Simulation summary

r²SCAN run on Ti7Rh in Im-3m, #229 finished: largest atomic moment = 1.13 μB, magnetisation = 0.00 T, size of the spin polarisation at Fermi level = 0.00 %, lead of parallel spins over the best other order = -67 meV per magnetic atom
r2SCANh run on Sr16Ni15IrO48 in Cm (remark: the magnetic order is undecided) finished: largest atomic moment = 0.52 μB, magnetisation = 0.01 T
r²SCAN run on GdHfGe in P4/nmm, #129 finished: largest atomic moment = 7.30 μB, magnetisation = 0.08 T, size of the spin polarisation at Fermi level = 9 %, lead of parallel spins over the best other order = -32 meV per magnetic atom
r²SCAN run on Ti2Mn3Ge in P6_3/mmc, #194 (remark: the magnetic order is undecided) finished: largest atomic moment = 2.62 μB, magnetisation = 0.14 T, size of the spin polarisation at Fermi level = 29 %
r2SCAN+D4 run on Ti2SbTe2 in R-3m finished: largest atomic moment = 0.46 μB, magnetisation = 0.00 T, size of the spin polarisation at Fermi level = 0.00 %, lead of parallel spins over the best other order = -8 meV per magnetic atom
r2SCAN+rVV10 run on Cs8Cu16V7WSe32 in P1, #1 (remark: the magnetic order is undecided) finished: largest atomic moment = 0.82 μB, magnetisation = 0.01 T, lead of parallel spins over the best other order = 0.0 meV per magnetic atom
r²SCAN run on IrVO5 in C2/c finished: largest atomic moment = 0.29 μB, magnetisation = 0.00 T, size of the spin polarisation at Fermi level = 0.00 %, lead of parallel spins over the best other order = -4 meV per magnetic atom
r2SCAN+rVV10 run on half-Heusler TiIrSn finished: largest atomic moment = 0.59 μB, magnetisation = 0.19 T, size of the spin polarisation at Fermi level = 68 %, lead of parallel spins over the best other order = 28 meV per magnetic atom
r²SCAN run on ScTiO in P4/nmm, #129 finished: largest atomic moment = 0.59 μB, magnetisation = 0.00 T, size of the spin polarisation at Fermi level = 0.00 %, lead of parallel spins over the best other order = -32 meV per magnetic atom
r²SCAN run on Fe13Zn3 in Pm-3m, #221 finished: largest atomic moment = 2.82 μB, magnetisation = 2.04 T, size of the spin polarisation at Fermi level = 24 %, lead of parallel spins over the best other order = 103 meV per magnetic atom
r²SCAN run on ScTi in Pbcm, #57 finished: largest atomic moment = 0.63 μB, magnetisation = 0.00 T, size of the spin polarisation at Fermi level = 0.00 %, lead of parallel spins over the best other order = -20 meV per magnetic atom
r2SCAN+U run on CuCrTeO6 in P42nm finished: largest atomic moment = 2.28 μB, magnetisation = 0.13 T, size of the spin polarisation at Fermi level = 100 %, lead of parallel spins over the best other order = -84 meV per magnetic atom